With PET-OMAD-S (machine-learned potential), we obtain for Mg2Cd3ZnS6 in C222 (remark: without LO-TO splitting) a highest zone-center phonon of 357 cm-1.
Calculations on Sr2MgSb2 in Cmc21 with HSE06 (remark: without LO-TO splitting) yield a highest zone-center phonon of 253 cm-1.
Calculations on Ti2CdCl4 in C2/m (under 2 GPa pressure) with rVV10 (remark: without LO-TO splitting) yield a highest zone-center phonon of 379 cm-1.
Calculations on K2ScSbTe3S in Pm ([001] axis strained uniaxially by +2.4%) with PBEsol (remark: without LO-TO splitting) yield a highest zone-center phonon of 244 cm-1.
With r²SCAN, we obtain for Al4PAsSb2 in R3m (remark: without LO-TO splitting) a highest zone-center phonon of 424 cm-1.
With PET-OMat-S (machine-learned potential), we obtain for Nb3Au2 in I4/mmm ([100] axis strained uniaxially by +1.5%) (remark: without LO-TO splitting) a highest zone-center phonon of 232 cm-1.
Calculations on Zn2SiO4-III in Pnma (+4.5% shear strain between [001] and [010]) with HSE06 (remark: without LO-TO splitting) yield a highest zone-center phonon of 1035 cm-1.
Calculations on InGaTe in P3m1 (uniaxial strain ∥ [0001]: +2%, transverse dimensions constant) with PET-OMAD-S (machine-learned potential) (remark: without LO-TO splitting) yield a highest zone-center phonon of 132 cm-1.
Calculations on Cd2HgBe2Se5 in R3m with HSE06 (remark: without LO-TO splitting) yield a highest zone-center phonon of 550 cm-1.
Calculations on InGa2Se2 in R3m with r²SCAN (remark: without LO-TO splitting) yield a highest zone-center phonon of 174 cm-1.
With r²SCAN, we obtain for wurtzite-stannite MgCu2SiS4 (-1.2% (010) biaxial strain) (remark: without LO-TO splitting) a highest zone-center phonon of 523 cm-1.
Calculations on GaPSe4 in P-42c (under 1.5 GPa pressure) with r²SCAN+D3(BJ) (remark: without LO-TO splitting) yield a highest zone-center phonon of 453 cm-1.
With PET-MAD-S 1.6 (machine-learned potential), we obtain for Na2AgF3 in Immm (remark: without LO-TO splitting) a highest zone-center phonon of 307 cm-1.
With PBEsol, we obtain for Ga4NAs2Sb in I-42m (under 0.5 GPa pressure) (remark: without LO-TO splitting) a highest zone-center phonon of 527 cm-1.
Calculations on ScBiS2 in C2/c ([010] axis strained uniaxially by -0.8%) with PBEsol (remark: without LO-TO splitting) yield a highest zone-center phonon of 361 cm-1.
Calculations on La2ScAg3 in P4/mmm with HSE06 (remark: without LO-TO splitting) yield a highest zone-center phonon of 170 cm-1.